Calculated properties

- HfAl₂Si (space group I4/mmm): r2SCAN meta-GGA formation energy per atom -0.40 eV atom⁻¹
- CsSmS2 (space group R-3m): r2SCAN meta-GGA formation energy per atom -2.13 eV atom⁻¹
- Sc₃Nb₃Os₈Sn₂ (space group Pm3̄m): r2SCAN+rVV10 formation energy per atom -0.34 eV atom⁻¹
- ScZrGe₂ (space group P2/c): r2SCAN+rVV10 formation energy per atom -0.91 eV atom⁻¹